Calculated properties

According to transition-state theory on rev-vdW-DF2//r²SCAN+rVV10, the reaction HfCl4 → HfCl3* + Cl* on Ru(0001), with a quarter layer of O in hcp hollows (2×2) (1.01 nm² cell, gas at 10 Pa) (remark: this method missed its lab check on sticking probabilities; the product can fall back, so it assumes a further step that takes 1 s) has a log10 of the net rate per site in s⁻¹ at 150 °C, ignoring competing reactions of 0.0, a log10 of the net rate per site in s⁻¹ at 250 °C, ignoring competing reactions of 0.0, a log10 of the net rate per site in s⁻¹ at 350 °C, ignoring competing reactions of 0.0 and a log10 of the net rate per site in s⁻¹ at 450 °C, ignoring competing reactions of 0.0. According to transition-state theory on r²SCAN+rVV10, the reaction [C2H3O2]* + Ru(EtCp)(dmpd) → dmpd* + [C2H3O2]Ru(EtCp) (Ru(EtCp)(dmpd) = (2,4-dimethylpentadienyl)(ethylcyclopentadienyl)ruthenium) at a full inhibitor layer of acetic acid (bound by AcOH + NH2* → C2H3O2* + NH3; 4.3 per nm²), less one molecule per cell, on a-Si3N4 with 4.3 NH2/nm² and 4.3 NH/nm² (at a gas pressure of 10 Pa, in a 1.16 nm² simulation cell) (remark: not checked against measurements; from a constrained structure, not a true saddle; its edge-sharing tetrahedra may be unusually reactive; one patch of a glass that a learned potential made; the final products' energy is unknown; the slab has a lower form; with estimated vibrations) has a log10 of the net rate per site in s⁻¹ at 150 °C, ignoring competing reactions of -49.2, a log10 of the net rate per site in s⁻¹ at 250 °C, ignoring competing reactions of -40.0 and a log10 of the net rate per site in s⁻¹ at 350 °C, ignoring competing reactions of -33.6.